When gaseous AlF(OCH3)2 is calculated with RPBE//r2SCAN+rVV10 (remark: only r2SCAN+rVV10 has a lab check's verdict), the ΔE_dimerization per dimer (negative if bound) is -2.26 eV. When crystalline silicon (Fd-3m) with 2.3×10²⁰ cm⁻³ of gallium impurities occupying 0.463% of the lattice sites (periodic array of neutral dopants, at the undoped r2SCAN lattice, no spin-orbit coupling) is calculated with TASK on r2SCAN geometries (remark: the same calculation in HSE06 missed its lab check), the theoretical shift in bandgap energy from the undoped to the doped crystal (host-like band edges) is -0.038 eV. When the reaction CH3CO* → CH3C* + O* on Ni/Si-terminated NiSi(111) is calculated with RPBE//rev-vdW-DF2, the Ea from the adsorbed reactant is 0.79 eV. When BBr3 on the hydroxylated (0001) face of alpha-phase Al2O3 bearing 15.3 bridging OH nm⁻² (coverage 0.73 per nm², intact) is calculated with RPBE-D3//r2SCAN+rVV10 (remark: not checked against measurements; a bond of the surface opens), the Ead (negative values indicate attraction to the surface) is -1.45 eV. When a Zn atom (bonded to 3 O; to 4 O without the defect; 2.83 Å from the defect) at an O vacancy holding two H (charge +2; as one H on metal and a hydroxyl; the missing O was bonded to 1 In and 3 Zn; nearest metals Zn at 1.9 Å, Zn at 2.2 Å, In at 2.3 Å, Zn at 2.8 Å and Zn at 3.1 Å) in amorphous InZnO_x (In/Zn = 1/5) is calculated with HSE06 on r2SCAN geometries (remark: such values missed their lab check; a learned potential made the glass), the C_Q (e²qQ/h) of ⁶⁷Zn is 46.9 MHz. When the aqueous oxidation of the Ge-Ge bond of GeH(GeH3)F-GeH3 (a cluster model of germanium) by peracetic acid (3 further explicit waters, etchant at 1 mol/L, multistep oxidation) is calculated with PBE0-D3(BJ)/SMD//B3LYP-D4 (remark: this method missed its lab check; ωB97M-V's barriers for Ge and SiGe are far above those from measured etch rates), the Gibbs free energy of activation ΔG‡ at 25 °C for the greatest climb from the reactants or any previously reached minimum is 105.7 kJ mol⁻¹ and the log10 of the Eyring rate constant per bond (s⁻¹) at 25 °C and 1 M etchant is -5.7. When a lattice Si atom given an initial recoil energy in Si3N4 (silicon nitride) (β-Si3N4 structure, bonded to 4 N, 182-atom cell at 0 K, kicked about 3° off the line of one of its bonds, towards that neighbour, 3° from pointing at a bonded neighbour, 90° from the c axis, on a line that passes 0.1 Å from the N atom 1.7 Å ahead, one trajectory after a recoil of 22.6 eV) is calculated with r2SCAN molecular dynamics, the residual N vacancy count is 1, the residual Si vacancy count is 0.00, the final count of defect atoms (interstitials + shifted atoms + antisites) is 4, the like-atom replacement count is 1 and the final PKA distance d_final from its starting site is 0.8 Å. When an Au substitutional on C (Au_C) in 3C-silicon carbide (charge +3, no free-carrier scattering) is calculated with HSE06 (partly with r2SCAN force constants) + T-matrix and Boltzmann transport (remark: the same calculation in r2SCAN missed its lab check on dopants that give free carriers; the defect's scattering is probably a little low; from a small supercell, whose images affect the defect strongly), the defect concentration giving ΔκL/κL,0 = −10% at room temperature is 2.4e+18 cm^-3 and the defect concentration giving ΔκL/κL,0 = −50% at room temperature is 3.5e+19 cm^-3.